Calculated properties

[Stillinger-Weber (force field)] Zn3Hg2Se2STe2 (P1, triclinic), Cm atomic arrangement with 46% mixed pairs: mean atomic volume = 26.3 A^3/atom
[HSE06+D3] N3Cl (chlorine azide) (Cmc21, orthorhombic), under 1 GPa: mean atomic volume = 16.7 A^3/atom